Calculated properties

r2SCAN meta-GGA gives MnTiF₆ (space group Fm3̄m) a mean atomic volume of 15.5 A^3/atom.

HSE06+D3 gives Hf₃ZrCl₈ (space group R3m) a calculated band-gap energy of 1.45 eV.

HSE12 predicts that ZrVCu₂Ge₄ (space group P4mm) (on the lattice of NbVCu2Ge4) has a density of states within about 0.2 eV of the Fermi energy of 0.116 states/eV per atom.

DFT (PBEsol) predicts that Ti₄LiCu (space group Cmmm) (remark: without LO-TO splitting) has a top zone-centre optical mode of 468 cm^-1.

r2SCAN meta-GGA predicts that TiAl₃ (space group P6₃/mmc) has an enthalpy of formation of -0.36 eV atom⁻¹. As measured, TiAl3 (I4/mmm) has a formation enthalpy of -34 kcal/mol.

optPBE-vdW gives Sn4Ge2Si3C3 (space group Cm) an enthalpy of formation of 0.64 eV atom⁻¹.

r2SCAN+rVV10 gives Ga₂SeS (space group R3m) (remark: doubtful: it includes the strain energy of another functional's geometry) an enthalpy of formation of -0.41 eV atom⁻¹.

r2SCAN meta-GGA gives Al4NAs3 (space group Amm2) (+1% biaxial strain in the (010) plane) a strain energy of 1.977 meV/atom and an average in-plane stress (σxx + σyy)/2 (tensile > 0) of 1.641 GPa.